r2SCAN+U run on Li2MnCrO4 (C2/c) finished: hole mass 2° off the ab-plane normal = 1.6 m_e, effective hole mass parallel to b = 2.1 m_e
r²SCAN run on LiSrAsS3 (P21/c) finished: hole eff. mass (c direction) = 1.2 m_e, effective hole mass parallel to b = 1.8 m_e, mh* normal to the bc plane = 17 m_e
r2SCAN+rVV10 run on C10H8Br2HgN2S2 (C2/c, No. 15) finished: mh* normal to the bc plane = 3.4 m_e, effective hole mass parallel to b = 9.7 m_e, hole eff. mass (c direction) = 20 m_e
r2SCAN+rVV10 run on Ca6P3N (R-3, No. 148) finished: hole eff. mass (ab plane) = 2.7 m_e, hole eff. mass (c direction) = 2.5 m_e
r2SCAN+U run on triphylite (lithium iron phosphate) finished: mh* (∥ a) = 25 m_e
r²SCAN run on Cu2InGaSe4 (I-4, No. 82) finished: hole eff. mass (ab plane) = 0.81 m_e, hole eff. mass (c direction) = 0.77 m_e
r2SCAN+rVV10 run on Cs3BaMg2Br9 (P-3m1, No. 164) finished: hole eff. mass (ab plane) = 2.0 m_e, hole eff. mass (c direction) = 2.8 m_e
r²SCAN run on InOF (indium oxyfluoride) (P41212, No. 92) finished: hole eff. mass (ab plane) = 3.2 m_e, hole eff. mass (c direction) = 3.9 m_e
r²SCAN run on K4TlPu3O12 (Fmmm, No. 69) finished: mh* (∥ a) = 2.8 m_e
r2SCAN+rVV10 run on Ba3Sr2Sb3 (P63/mcm, No. 193) finished: hole eff. mass (ab plane) = 1.5 m_e, hole eff. mass (c direction) = 3.7 m_e
r²SCAN run on BaMg2P2 (I4/mmm, No. 139) finished: hole eff. mass (ab plane) = 0.93 m_e, hole eff. mass (c direction) = 0.35 m_e
r²SCAN run on LiAcPuO6 (P312, No. 149) finished: hole eff. mass (ab plane) = 4.6 m_e, hole eff. mass (c direction) = 1.2 m_e
r2SCAN+rVV10 run on PtF5 (C2/c) finished: valence-band hole effective mass at an angle of 12° to c = 4.6 m_e, valence-band hole effective mass at an angle of 12° to the reciprocal axis a* = 7.0 m_e, effective hole mass parallel to b = 20 m_e
r2SCAN+rVV10 run on Tl2Sc2USe6 (C2/m, No. 12) finished: effective hole mass parallel to b = 1.4 m_e, mh* (∥ a) = 1.7 m_e, effective hole mass along the ab-plane normal = 25 m_e
r²SCAN run on YPd2F11 (I4/mcm, No. 140) finished: hole eff. mass (ab plane) = 2.7 m_e, hole eff. mass (c direction) = 20 m_e
r²SCAN run on K2Li2ZrS4 (C2/m, No. 12) finished: effective hole mass parallel to b = 0.41 m_e, mh* (2° from a) = 1.5 m_e